First-principles data

Q: What does DFT (PBEsol) give for Ti5RhCo4 (P4/mmm)?
A: The bulk modulus B is 185 GPa.

Task: estimate the HSE06 hybrid DFT result for P$_{2}$Ti$_{2}$W (P4/mbm, No. 127).
Answer: bulk modulus B 202 GPa

Task: estimate the EAM (force field) result for Co$_{2}$Mo$_{2}$W (I4mm, No. 107).
Answer: bulk modulus B 210 GPa

Q: What does PET-MAD-S 1.6+D3(BJ) (machine-learned potential) give for Cd4HgS4Se (Cm)?
A: The bulk modulus B is 59 GPa.

Q: What does MACE-MPA-0 (machine-learned potential) give for C$_{2}$NZr$_{3}$ (P-3m1, No. 164)?
A: The bulk modulus B is 264 GPa.

Q: What does PET-OMAD-S (machine-learned potential) give for TaAg8 (I4/mmm)?
A: The bulk modulus B is 125 GPa.

Task: estimate the PET-OMat-S (machine-learned potential) result for Ti4Ir2Co4NiPtAl4 (I-42m).
Answer: bulk modulus B 176 GPa

Task: estimate the MACE-MPA-0 (machine-learned potential) result for AlBaGa$_{3}$ (I4mm, No. 107).
Answer: bulk modulus B 48 GPa

Task: estimate the MACE-MPA-0 (machine-learned potential) result for Mo$_{4}$TaTi$_{2}$W$_{2}$ (C2/m, No. 12).
Answer: bulk modulus B 255 GPa

Q: What does r2SCAN meta-GGA give for ordered Sr$_{0.5}$Ca$_{0.5}$PdGa$_{2}$Si (C2, No. 5)?
A: The bulk modulus B is 85 GPa.

Task: estimate the PET-OMAD-S (machine-learned potential) result for Cu2Au3Sn (P1).
Answer: bulk modulus B 122 GPa

Task: estimate the DFT (PBEsol) result for ordered In$_{0.5}$GaAl$_{0.5}$O$_{3}$ (C2/c, No. 15).
Answer: bulk modulus B 172 GPa

Q: What does PET-OMat-S (machine-learned potential) give for C$_{2}$LaMo$_{4}$PrSi$_{4}$ (I4/mmm, No. 139)?
A: The bulk modulus B is 162 GPa.

Q: What does DFT (PBEsol) give for InAl3BAs5 (R3m)?
A: The bulk modulus B is 73 GPa.

Task: estimate the DFT (PBEsol) result for CdPbSe$_{3}$Sn$_{2}$Te (Pmmm, No. 47).
Answer: bulk modulus B 56 GPa

Task: estimate the PET-OMAD-S (machine-learned potential) result for ordered Sn$_{0.2}$Ge$_{0.8}$S$_{0.6}$Te$_{0.4}$ (R3m, No. 160).
Answer: bulk modulus B 43 GPa

Task: estimate the HSE06 hybrid DFT result for In$_{2}$Rh$_{3}$S$_{2}$ (R-3m, No. 166).
Answer: bulk modulus B 112 GPa

Task: estimate the DFT (PBEsol) result for KCrOsO6 (P312) (remark: not the ground state; doubtful).
Answer: bulk modulus B 56 GPa

Task: estimate the PET-MAD-S 1.6 (machine-learned potential) result for cesium zinc bromide (CsZnBr₃) (C2/m).
Answer: bulk modulus B 11 GPa

Task: estimate the MACE-MPA-0 (machine-learned potential) result for CoFe$_{3}$Ta$_{4}$V$_{4}$ (P4/nbm, No. 125).
Answer: bulk modulus B 169 GPa

Q: What does DFT (PBEsol) give for CsRbH2BrCl3 (C2)?
A: The bulk modulus B is 13 GPa.

Task: estimate the PET-OMat-S (machine-learned potential) result for RuNi2Al3 (P4/mmm).
Answer: bulk modulus B 167 GPa

Q: What does PET-OMAD-S (machine-learned potential) give for ordered CdGa$_{4}$Sb$_{4}$Te$_{0.5}$S$_{0.5}$ (Pm, No. 6)?
A: The bulk modulus B is 47 GPa.

Task: estimate the DFT (PBEsol) result for ordered YCd$_{0.5}$Mg$_{0.25}$Zn$_{0.25}$AsO (I-42m, No. 121).
Answer: bulk modulus B 77 GPa